Calculated properties

| crystal | space group | system | theory | remark | result |
|---|---|---|---|---|---|
| TiBi₄ | C2/c, No. 15 | Zr on the Ti site (Zr_Ti), 1 in 6 | HSE06 hybrid DFT | - | average DOS within approximately ±0.4 eV of the Fermi level 0.535 states/eV per atom |
| CaMgSi₂P₄(100) | I4̄, No. 82 | 12.6 Å film | r2SCAN meta-GGA | doubtful: it includes the strain energy of another functional's geometry | surface energy per unit area 0.84 J/m^2 |
| TiW₂(101) | I4/mmm, No. 139 | 11.9 Å film | EAM (force field) | - | surface energy per unit area 2.39 J/m^2 |
| CsRb₃K₂As₂ | P3m1, No. 156 | Sn on the As site (Sn_As) (next to 1 Cs, 3 K and 7 Rb), 1 in 8 | DFT (PBEsol) | - | ΔE_sub 1.28 eV |
| Cd₈STe₇ | Amm2, No. 38 | neutral vacant Te site (Va_Te) (site 1 of 4), 32-atom cell | WC | - | calculated widest DOS gap near the Fermi level E_F 0.788 eV; calculated electronic gap between occupied and empty levels 0.788 eV |
| Ti₄MnBi₂(100) | I4/mcm, No. 140 | 10.4 Å film | r2SCAN meta-GGA | - | net magnetization 0.09 μB per atom |
| Co₃CuAu₅In₆ | P31m, No. 157 | middle pair | HSE06 hybrid DFT | doubtful: it includes the strain energy of another functional's geometry | E_int of the pair (< 0 for attraction) -0.816 eV |
| Ti₄MoBi | C2/m, No. 12 | Pb on the Bi site (Pb_Bi), 1 in 6 | PET-MAD-S 1.6 (machine-learned potential) | - | ΔE_sub 0.08 eV |
| BaInSb | Pnma | - | PET-OMAD-S (machine-learned potential) | without LO-TO splitting | maximum zone-center phonon frequency (no LO-TO splitting) 154 1/cm |
| GeBi₂Te₄ | R3̄m, No. 166 | Mo on the Bi site (Mo_Bi), 1 in 8 | DFT-LDA | - | net spin magnetisation per cell 3 Bohr magnetons; maximum atom-resolved spin moment 2.444 Bohr magnetons |
| Ti2Rh3 | I4/mmm | (001) surface, 14.9 Å film | DFT-LDA | - | E_vac − E_F 4.68 eV |
| Ni7Zn3 | C2/m | (010) surface, 7.2 Å film | HISS | doubtful: it includes the strain energy of another functional's geometry | surface energy per unit area 0.94 J/m^2 |
| CaFeNiAs2 | - | (100) film, about 8 Å thick, with Bi for the outermost As | DFT (PBEsol) | - | nearest-neighbor distance averaged over all atoms 2.441 angstrom; z_max − z_min of the atomic positions 7.558 angstrom; nearest-neighbor distance between a substituted site and the rest of the film 2.595 angstrom |
| Fe₂Si | P3̄m1, No. 164 | As on the Si site (As_Si), 1 in 12 | BEEF-vdW | - | average DOS within approximately ±0.4 eV of the Fermi level 0.629 states/eV per atom; spin polarization around the Fermi energy 26.51 %; net spin magnetisation per cell 25.14 Bohr magnetons; maximum atom-resolved spin moment 2.592 Bohr magnetons |
| Nb₂Rh₂InSb | I4̄2d, No. 122 | neutral Rh antisite on the Sb site (Rh_Sb), 24-atom cell, from the pure elements | PET-OMat-S (machine-learned potential) | - | defect formation energy 3.11 eV |
| CaGa₄(100) | I4/mmm, No. 139 | 6.5 Å film | r2SCAN+D3(BJ)-ATM | - | average DOS within approximately ±0.2 eV of the Fermi level 0.477 states/eV per atom |
| Sr₂In₄O₇N | P1, No. 1 | close pair | MS-B86bl | doubtful: it includes the strain energy of another functional's geometry | E_int of the pair (< 0 for attraction) -0.027 eV |
| FrK₂Ag₃Bi₂ | R3̄m, No. 166 | - | HSE06 hybrid DFT | - | calculated E_gap 1.44 eV |
| WMo₂O₈ | - | 2D slab | r2SCAN meta-GGA | - | a 5.696 angstrom; z_max − z_min of the atomic positions 6.973 angstrom |
| V₄Pt₅Pd | P4/mmm, No. 123 | - | HSE06 hybrid DFT | doubtful: it includes the strain energy of another functional's geometry | ΔH_f -0.61 eV atom⁻¹ |
| GeSi₇ | R3m, No. 160 | neutral Si antisite on the Ge site (Si_Ge) (site 1 of 2), 48-atom cell, Ge-rich | r2SCAN+SOC | doubtful: it includes the strain energy of another functional's geometry | defect formation energy -0.05 eV |
| HgC₄N₂H₄Br₂ | C2/m, No. 12 | neutral vacant H site (Va_H), 26-atom cell | DFT-LDA | - | net spin magnetisation per cell 1 Bohr magnetons; maximum atom-resolved spin moment 0.736 Bohr magnetons |
| InAl₃P₄(010) | Cm, No. 8 | 3.9 Å film | GW (G₀W₀@PBEsol) | - | calculated minimum direct band gap 3.806 eV |
| C-type Lu₂Si₂O₇ | - | Hf on the Lu site (Hf_Lu), 1 in 6 | r2SCAN meta-GGA | - | net spin magnetisation per cell 1 Bohr magnetons |
| In4Sn4Bi3Sb | P3m1 | - | MACE-MPA-0 (machine-learned potential) | - | mixing energy relative to InSnSb and InSnBi in the P3m1 structure -1.626 meV atom⁻¹ |
| Pd₃Se(100) | Cmcm, No. 63 | 3.8 Å film | HSE06 hybrid DFT | - | calculated E_gap 0.00 eV |
| Cd₄HgSTe₄(112̄0) | R3m, No. 160 | 9.0 Å film | r2SCAN meta-GGA | - | IP 5.55 eV |
| Ag₅In | R32, No. 155 | Ga on the In site (Ga_In), 1 in 4 | DFT (PBEsol) | - | average DOS within approximately ±0.4 eV of the Fermi level 0.265 states/eV per atom |
| Rh2Cu5 | C2/c | (100) surface, 11.4 Å film | HSE06 hybrid DFT | - | E_vac − E_F 4.32 eV |
| Y₃AlS | R3̄m, No. 166 | - | vdW-DF2 | - | average DOS within approximately ±0.4 eV of the Fermi level 0.703 states/eV per atom |
| Pt₃Zn₂O₈ | C2/m, No. 12 | - | DFT (PBEsol) | - | hole effective mass m_h* harmonically averaged over directions 1.506 m_e |
| VPd₅As | P4/mmm, No. 123 | neutral vacant As site (Va_As), 28-atom cell | r2SCAN meta-GGA | - | average DOS within approximately ±0.4 eV of the Fermi level 0.504 states/eV per atom; spin polarization around the Fermi energy 46.43 %; net spin magnetisation per cell 6.403 Bohr magnetons; maximum atom-resolved spin moment 1.772 Bohr magnetons |